With DFT (r2SCAN), we obtain for Ag at the coincidence interface of Ir(111) with Ti-terminated TiN(111) (one solute atom per 1.02 nm², matched at 16:13 surface cells, rotated by 13.9°, TiN strained by 0.8% and 0.8%) (remark: not checked against measurements; an idealized interface, with no sites tried inside the TiN) an impurity segregation energy from substitutional solution in bulk iridium, energetically most favourable site (negative if bound) of -0.42 eV.
With DFT (r2SCAN), we obtain for W at the Σ9 (221)[1-10] symmetric tilt grain boundary in fcc Ir (substituting for Ir 1.7 Å from the boundary plane, one solute atom per 0.89 nm²) (remark: this method missed its lab check) a dopant or impurity segregation energy, bulk Ir substitutional site as zero (negative if trapped) of 0.18 eV.
With DFT (r2SCAN), we obtain for Si at the Ir(111)/TaN(0001) coincidence interface with N-terminated WC-type TaN (substitutional at the most loosely packed Ir site, 1.02 nm² per solute, 16:13 supercell matching, rotation 13.9°, in-plane strain in TaN of 2.7% and 2.7%) (remark: not checked against measurements; an idealized interface, with no sites tried inside the TaN) a dopant or impurity segregation energy, bulk Ir substitutional site as zero (negative if trapped) of -1.26 eV.
With DFT (r2SCAN), we obtain for interfacial Ta in the Ir(111)/Al2O3(0001) coincidence interface (alpha polymorph of Al2O3, Al-terminated) (substitutional at the most loosely packed Ir site, 0.77 nm² per solute, 3:1 supercell matching, rotation 30°, in-plane strain in Al2O3 of -1.1% and -1.1%) (remark: not checked against measurements; an idealized interface, with no sites tried inside the Al2O3; the cell's two interfaces act on each other across the thin layer) a dopant or impurity segregation energy, bulk Ir substitutional site as zero (negative if trapped) of 0.18 eV.
Calculations on Al at the coincidence interface of Ir(111) with N-terminated wurtzite AlN(000-1) (substituting on the most open Ir site, one solute atom per 0.77 nm², matched at 4:3 surface cells, rotated by 30°, AlN strained by 1% and 1%) with DFT (r2SCAN) (remark: not checked against measurements; an idealized interface, with no sites tried inside the AlN) yield a dopant or impurity segregation energy, bulk Ir substitutional site as zero (negative if trapped) of -0.70 eV.
Calculations on Mo at the Ir(111)/α-quartz SiO2(0001) coincidence interface with O-terminated SiO2 (substituting for Ir 0.7 Å from the interface plane, one solute atom per 0.83 nm², matched at 13:4 surface cells, rotated by 13.9°, SiO2 strained by -0.4% and -0.4%) with DFT (r2SCAN) (remark: not checked against measurements; an idealized interface, with no sites tried inside the SiO2; the partner has distorted) yield a dopant or impurity segregation energy, bulk Ir substitutional site as zero (negative if trapped) of -1.23 eV.